{"formula": "TaVPt6", "sg": "P4/mmm", "xc": "r2SCAN+SOC", "orbital moments (spins along c, Ta) [μB]": -0.045, "orbital moments (spins along a, Ta) [μB]": -0.031}